wurtzite aluminum nitride (No. 186), Tc_Al, net spin moment: 4 μB for charge 0, 5 μB for charge -1, metastable defect configuration for charge 0 / HISS + one-dimensional multiphonon theory with HSE06 coupling (remark: such values missed their lab check badly, and real capture can be far faster) / direct multiphonon capture cross-section at 300 K (electron capture at charge 0): 7.5e-22 cm²
HfZrO4 (Pc), La on Zr's site next to a vacancy of O, on the O site with 1 Hf + 2 Zr neighbours at a mean 2.11 Å, net spin 0 μB at charge +1 and 1 μB at charge 0 / DD-r2SCAN + one-dimensional multiphonon theory with HSE06 coupling (remark: such values missed their lab check badly, and real capture can be far faster) / direct multiphonon capture cross-section at 300 K (electron capture at charge +1): 7.9e-16 cm²